Simulation summary

Ir2Mo [Immm, No. 71] was studied in r²SCAN, where its theoretical density equals 18.24 g/cc, its energy relative to the most stable decomposition products equals 122 meV atom⁻¹, its cohesive energy (E_coh) equals 6.84 eV/atom and its N(E_F) equals 0.79 per eV per atom.